Calculated properties

Calculations on perovskite-type SrTiO3 in which barium replaces 2 of the strontium atoms and zirconium replaces 2 of the titanium atoms in 8 formula units (monoclinic Cc, single special quasirandom structure at zero stress, pseudocubic axes a ≤ b ≤ c) with PBEsol (remark: not checked against measurements) yield a lattice constant a of 3.965 Å, a lattice constant b of 3.965 Å, a lattice constant c of 3.994 Å, a volume per formula unit of 62.78 Å³, a mean bond angle at the anions that join octahedra of 166.6 degrees and a largest deviation of a cell angle from 90° of 0.2 degrees. With r2SCAN + T-matrix and Boltzmann transport, we obtain for W incorporated on the Ga sublattice (W(Ga)) in monoclinic Ga2O3 (Ga(oct) site, q = +2, 1 unpaired electron, phonon scattering by free carriers omitted, 1×10^20 cm^-3 defects, orientation-averaged) (remark: this method missed its lab check on dopants that give free carriers; the defect's scattering is probably a little low; leaves out scattering by the defect's spin or reorientation) a lattice thermal conductivity at 300 K (with only the defect's force-constant change) of 16.2 W/(m K). Calculations on interstitial H near the interface of Al2O3 on cation-terminated In0.5Ga0.5As(001) (0.1 Å into the amorphous Al2O3 from interface 1, the upper cation-terminated (001) face of In0.5Ga0.5As against Al2O3, bonded to 1 O at charge +1, bonded to 1 O at charge -1, Fermi level at the VBM of In0.5Ga0.5As, against H2 molecules) with r2SCAN (remark: one site in one model; the H stays a proton, with its electrons on the stack's own atoms; not checked against measurements) yield a formation energy (charge 0) of 0.61 eV and a formation energy (charge -1) of 1.24 eV. Calculations on the band of the Ga-O stretch of OH bonded to Ga (one mode per cell) at the reacting site before the step O-H* + SiH3(NiPr2) → O-SiH3* + HNiPr2 on a-InGaZnO4 (6.9 OH/nm²) (simulation cell of 1.2 nm²) with r2SCAN+rVV10 (remark: such values missed their lab check in r2SCAN+rVV10; one small patch, and a learned potential made the glass) yield a harmonic wavenumber of 683 cm-1 and a harmonic wavenumber with D in place of H of 668 cm-1. With RPBE//rev-vdW-DF2, we obtain for CH3CH2OH on CO/Ru(0001) at a precoverage of 9.8 CO/nm² (A = 1.02 nm²) (remark: the same calculation in rev-vdW-DF2 missed its lab check on clean surfaces) an adsorption energy (negative if bound) of 0.18 eV and a change in adsorption energy from the clean surface (positive if weaker) of 0.21 eV. With LDA, we obtain for AbC/AbC-stacked HfSSe over HfS2 (S, Hf and Se planes from the bottom up) (anion positions in capital letters, lowest plane first, strained to remove the lattice mismatch) (remark: not checked against measurements) a valence band maximum relative to the vacuum above of -5.752 eV and a conduction band minimum relative to the vacuum above of -5.457 eV. With r2SCAN, we obtain for an O atom (of a hydroxyl; neighbours Zn at 1.96 Å (which has 3 O), In at 2.12 Å (6 O); H at 0.984 Å; 0.98 Å from the defect) at interstitial H (charge -1; as a hydroxyl; nearest metals Zn at 2.3 Å, Zn at 2.3 Å, Zn at 2.6 Å, Zn at 2.7 Å and In at 2.8 Å) in amorphous In-Ga-Zn-O (In:Ga:Zn = 1:3:6) (remark: not checked against measurements; a learned potential made the glass; metals trap two of the electrons, and in HSE06 such forms are almost never as stable as charge +1; without the cell's charged background, about 0.2 eV higher per unit of positive charge; with the core hole its sign may differ) an initial-state O 1s binding-energy shift (relative to its element's mean in the defect-free film) of -0.12 eV and an initial-state O 1s binding-energy shift (relative to the same atom without the defect) of 0.25 eV. With HSE06, we obtain for the Si–vacancy complex (Si(B)–V(N)) in zinc-blende BN (lowest formation energy configuration for each q) (remark: not checked against measurements) a relaxation volume (charge 0) of 3.1 Å³, a slope of the formation energy with tensile biaxial strain in the (001) plane (charge 0) of -123 meV/%, a slope of the formation energy with tensile strain under uniaxial stress along [110] (charge 0, minimum over orientations) of -166 meV/% and a slope of the formation energy with tensile strain under uniaxial stress along [110] (charge 0, maximum over orientations) of 42 meV/%. Calculations on a Zn atom (bonded to 4 O; 2.51 Å from the defect) at an O vacancy holding two H (charge +2; as one H on metal and a hydroxyl; the missing O was bonded to 2 Ga and 2 Zn; nearest metals Ga at 1.9 Å, Zn at 1.9 Å, Ga at 2.4 Å, Zn at 2.5 Å and Zn at 3.3 Å) in Ga-Zn-O in the amorphous phase (Ga:Zn at. ratio 2:1) with r2SCAN (remark: not checked against measurements; a learned potential made the glass; without the cell's charged background, about 0.2 eV higher per unit of positive charge; with the core hole its sign may differ) yield an initial-state Zn 1s binding-energy shift (relative to its element's mean in the defect-free film) of 0.39 eV and an initial-state Zn 1s binding-energy shift (relative to the same atom without the defect) of 0.12 eV. Calculations on the gas-phase dissociative electron attachment e⁻ + GaMe2(OAc) → GaMe2 + OAc⁻ with CCSD(T)//ωB97X-D3(BJ) (remark: not checked against measurements) yield a thermochemical threshold energy at 0 K of 1.93 eV. With r2SCAN+rVV10, we obtain for the reaction SiH3(NiPr2) → SiH3* + NiPr2* (dissociative adsorption) on bare Ge(100)-p(2×2), buckled-dimer reconstruction (surface supercell of 1.28 nm²) (remark: not checked against measurements) an adsorption energy before reaction (negative if bound) of -0.96 eV, a reaction energy (from the separated reactants to the product) of -1.09 eV and a reaction energy (from the separated reactants to the product, at the best site found) of -1.54 eV. Calculations on Mg at the symmetric Σ9 (114)[1-10] tilt GB in Cu (fcc) (substitutional at Cu site, 0.92 solute atoms/nm²) with r2SCAN (remark: a lower structure may exist) yield a shortest Mg-Cu distance of 2.61 Å, a Bader charge of the Mg solute of 1.60 e and an expansion normal to the boundary, relative to the clean one of 0.04 Å.